Simulation summary

r2SCAN run on Mg4HfAg5 (101) surface [No. 123], 12.5 Å thin film finished: density of states within about 0.2 eV of the Fermi level = 0.468 states/eV per atom